First-principles data

hexagonal KHgSb (space group #194), neutral vacancy on the mercury sublattice, relative to the pure elements, supercell of 24 atoms by PW91 (remark: doubtful: it includes the strain energy of another functional's geometry) -> E_f 1.04 eV
fcc copper, neutral carbon in an interstitial position, relative to the pure elements, supercell of 27 atoms by DFT-PBEsol -> E_f 2.82 eV